At the r²SCAN level, HfAu8Zn2 (C2/m, No. 12) shows an average Hf Bader charge of 1.96 e, an average Au Bader charge of -0.41 e and an average Zn Bader charge of 0.66 e.
According to r²SCAN, CuSb (Cmcm) has an average Cu Bader charge of -0.04 e and an average Sb Bader charge of 0.04 e.